BaCdPt2In in F222
functional: DFT (PBEsol)
V/N: 23.3 Å³ per atom

Hf2Co3Al in Cmmm
functional: DFT (r2SCAN)
magnetic moment: 0.34 μB/atom

tetragonal ordered Cd₀.₅Hg₀.₂₅Zn₀.₂₅Se in P4̄m2, tetragonal
functional: AM05
V/N: 27.5 Å³ per atom

tetragonal ZrCuIn₂ in P4/mmm, tetragonal
functional: MACE-MPA-0 (machine-learned potential)
formation energy from the elements: -0.21 eV/atom

trigonal ordered MgS₀.₅Te₀.₅ in P3m1, trigonal
functional: DFT (PBEsol)
V/N: 27.5 Å³ per atom

trigonal RbZnGaBr₆ in P312, trigonal
functional: hybrid DFT (HSE06)
average electron effective mass: 0.59 m0

orthorhombic ordered Ti₀.₅Zr₁.₅Ga in Fmm2, orthorhombic, using the HfZr₃Ga₂ cell parameters
functional: hybrid DFT (HSE06)
mean density of states in a window of roughly ±0.2 eV centred on E_F: 0.865 states/eV per atom

trigonal SnIn₄Te₇ in P3̄m1, trigonal
functional: rVV10
lowest optical-branch frequency at the BZ center (negative for an imaginary mode): -29.25 cm^-1

trigonal RbInGeBr₆ in P312, trigonal
functional: DFT (LDA)
average electron effective mass: 0.74 m0

tetragonal Ta₂Te in P4/nmm, tetragonal
functional: DFT (LDA)
remark: doubtful: it includes the strain energy of another functional's geometry
formation energy from the elements: -0.22 eV/atom

monoclinic Ta₂Ti₄CN₂ in C2, monoclinic
functional: DFT (r2SCAN)
λ_ep: 0.684
electron MFP at 300 K: 1.982 nm

BaCa2Zn2 in Cmmm
functional: hybrid DFT (HSE06)
lowest optical-branch frequency at the BZ center (negative for an imaginary mode): 53.95 cm^-1

TaV2SiC4 in P3m1, at 4.5 GPa
functional: PBEsol+DMFT
largest persistent d-electron local moment in the paramagnet: 0.128 μ_B
highest instantaneous on-site magnetic moment of the d electrons: 1.677 μ_B
quasiparticle mass enhancement factor m*/m_b: 1.107

tetragonal CuAgCoBr₄ in I4̄, tetragonal, uniaxial strain ε = +3% along [110]
functional: hybrid DFT (HSE06)
V/N: 29.8 Å³ per atom

Mg5ZnS2Te4 in Cm
functional: DFT (r2SCAN)
V/N: 28.9 Å³ per atom

tetragonal WNi₂Cu in P4/mmm, tetragonal
functional: DFT (r2SCAN)
lattice parameter a: 2.654 Å
unit cell dimension c: 6.825 Å
crystallographic density D_x: 12.60 g/cm³
mean nearest-neighbour distance: 2.507 Å